DFT results

1. HgZn3STe3 (space group P3m1), neutral Hg-on-S antisite, 32-atom cell: DFT-r2SCAN avg. 1NN radial relaxation around the defect (+ outward, − inward) 0.200 angstrom, maximum host-atom displacement 0.375 angstrom